Computed values

* Mo2O8Zr (C2/m), gap: HSE06: the Bethe-Salpeter equation (on r2SCAN's bands) BSE binding energy of the lowest singlet exciton 1.363 eV, E(first bright exciton) − E(S1) 179 meV, E(first non-dark singlet) − E(S1) 170 meV, total oscillator strength density of the lowest-lying bright exciton 0.17 per nm³, polarization-maximized oscillator strength of the lowest bright excitonic transition 0.5 per nm³, singlet–triplet exchange splitting of the lowest exciton 422.1 meV
* AlRbS3 (Cc): the Bethe-Salpeter equation (on r2SCAN's bands) BSE binding energy of the lowest singlet exciton 1.816 eV, E(first non-dark singlet) − E(S1) 0.000 meV, singlet–triplet exchange splitting of the lowest exciton 651.8 meV